CaLa2Ni6 (space group P6/mmm) was studied in DFT (r2SCAN), where its Ca 3d partial density of states at the Fermi level per eV per Ca atom equals 0.12, its La 5d partial density of states at the Fermi level per eV per La atom equals 0.32, its La 4f partial density of states at the Fermi level per eV per La atom equals 0.026 and its Ni 3d partial density of states at the Fermi level per eV per Ni atom equals 0.29.
monoclinic CoRh2IrO8 (space group P2/m, no. 10) was studied in r²SCAN+U, where its Co 3d partial density of states at the Fermi level per eV per Co atom equals 0.19, its Rh 4d partial density of states at the Fermi level per eV per Rh atom equals 0.70, its Ir 5d partial density of states at the Fermi level per eV per Ir atom equals 0.80 and its O 2p partial density of states at the Fermi level per eV per O atom equals 0.30.
tetragonal Ra2MnZn2As2O2 (space group I4/mmm, no. 139) was studied in DFT (r2SCAN), where its Ra 6d partial density of states at the Fermi level per eV per Ra atom equals 0.021, its Mn 3d partial density of states at the Fermi level per eV per Mn atom equals 0.099, its Zn 3d partial density of states at the Fermi level per eV per Zn atom equals 0.001, its As 4s partial density of states at the Fermi level per eV per As atom equals 0.00, its As 4p partial density of states at the Fermi level per eV per As atom equals 0.011 and its O 2p partial density of states at the Fermi level per eV per O atom equals 0.055.
Within DFT (r2SCAN), tetragonal Ni2RhAu (space group P4/mmm, no. 123) is found to have a Ni 3d partial density of states at the Fermi level per eV per Ni atom of 0.94, a Rh 4d partial density of states at the Fermi level per eV per Rh atom of 0.75 and an Au 5d partial density of states at the Fermi level per eV per Au atom of 0.14.
Within DFT (r2SCAN), tetragonal ScAsS (space group P4/nmm, no. 129) is found to have a Sc 3d partial density of states at the Fermi level per eV per Sc atom of 0.034, an As 4s partial density of states at the Fermi level per eV per As atom of 0.037, an As 4p partial density of states at the Fermi level per eV per As atom of 0.14 and a S 3p partial density of states at the Fermi level per eV per S atom of 0.011.
Within DFT (r2SCAN), tetragonal BaZn2GaAl (space group I4mm, no. 107) is found to have a Ba 5d partial density of states at the Fermi level per eV per Ba atom of 0.65, a Zn 3d partial density of states at the Fermi level per eV per Zn atom of 0.012, a Ga 4s partial density of states at the Fermi level per eV per Ga atom of 0.040, a Ga 4p partial density of states at the Fermi level per eV per Ga atom of 0.55 and an Al 3p partial density of states at the Fermi level per eV per Al atom of 0.52.
Within DFT (r2SCAN), ScMg3Cu8 (space group R3m) is found to have a Sc 3d partial density of states at the Fermi level per eV per Sc atom of 1.61 and a Cu 3d partial density of states at the Fermi level per eV per Cu atom of 0.14.
Within DFT (r2SCAN), tetragonal Y5CuAu4 (space group P4/mmm, no. 123) is found to have an Y 4d partial density of states at the Fermi level per eV per Y atom of 0.63, a Cu 3d partial density of states at the Fermi level per eV per Cu atom of 0.096 and an Au 5d partial density of states at the Fermi level per eV per Au atom of 0.073.
Within DFT (r2SCAN), orthorhombic TiZn3 (space group Pmmn, no. 59) is found to have a Ti 3d partial density of states at the Fermi level per eV per Ti atom of 1.70 and a Zn 3d partial density of states at the Fermi level per eV per Zn atom of 0.016.
orthorhombic LiY6In5 (space group Cmmm, no. 65) was studied in DFT (r2SCAN), where its Y 4d partial density of states at the Fermi level per eV per Y atom equals 0.79, its In 5s partial density of states at the Fermi level per eV per In atom equals 0.012 and its In 5p partial density of states at the Fermi level per eV per In atom equals 0.16.
tetragonal NiIrPt6 (space group I4/mmm, no. 139) was studied in DFT (r2SCAN), where its Ni 3d partial density of states at the Fermi level per eV per Ni atom equals 1.94, its Ir 5d partial density of states at the Fermi level per eV per Ir atom equals 1.24 and its Pt 5d partial density of states at the Fermi level per eV per Pt atom equals 0.87.
orthorhombic Hf2ZrNiPt2Al3 (space group Amm2, no. 38) was studied in DFT (r2SCAN), where its Hf 5d partial density of states at the Fermi level per eV per Hf atom equals 0.27, its Zr 4d partial density of states at the Fermi level per eV per Zr atom equals 0.35, its Ni 3d partial density of states at the Fermi level per eV per Ni atom equals 0.15, its Pt 5d partial density of states at the Fermi level per eV per Pt atom equals 0.12 and its Al 3p partial density of states at the Fermi level per eV per Al atom equals 0.11.
Within DFT (r2SCAN), Ag2ZnGa3 (space group Pmm2) is found to have an Ag 4d partial density of states at the Fermi level per eV per Ag atom of 0.059, a Zn 3d partial density of states at the Fermi level per eV per Zn atom of 0.008, a Ga 4s partial density of states at the Fermi level per eV per Ga atom of 0.10 and a Ga 4p partial density of states at the Fermi level per eV per Ga atom of 0.33.
Y2AlSi (space group Amm2) was studied in DFT (r2SCAN), where its Y 4d partial density of states at the Fermi level per eV per Y atom equals 0.49, its Al 3p partial density of states at the Fermi level per eV per Al atom equals 0.19 and its Si 3p partial density of states at the Fermi level per eV per Si atom equals 0.087.
monoclinic La6Bi2AsTe3 (space group C2/m, no. 12) was studied in r²SCAN+rVV10, where its La 5d partial density of states at the Fermi level per eV per La atom equals 0.63, its La 4f partial density of states at the Fermi level per eV per La atom equals 0.11, its Bi 6s partial density of states at the Fermi level per eV per Bi atom equals 0.002, its Bi 6p partial density of states at the Fermi level per eV per Bi atom equals 0.086, its As 4s partial density of states at the Fermi level per eV per As atom equals 0.001 and its As 4p partial density of states at the Fermi level per eV per As atom equals 0.042.
Within DFT (r2SCAN), monoclinic Sc6CP3 (space group P2_1/c, no. 14) is found to have a Sc 3d partial density of states at the Fermi level per eV per Sc atom of 0.87, a C 2p partial density of states at the Fermi level per eV per C atom of 0.10 and a P 3p partial density of states at the Fermi level per eV per P atom of 0.084.